Formula, Symmetry, Case, Functional, Remark, Result
Ga2SeS, -, sheet, r2SCAN, doubtful, CBM depth below vacuum 3.49 eV
InGa3Te2SeS, -, atomically thin sheet, HSE06, doubtful, CBM depth below vacuum 3.92 eV
B20 AuBe (001) surface, -, 9.3 Å film, PBE, doubtful: it includes the strain energy of another functional's geometry, surface energy σ 1.47 J m⁻²
indium scandium oxide (InScO3), C2/m, "(001) facet, 13.1 Å film", BLYP, -, theoretical minimum direct band gap 2.879 eV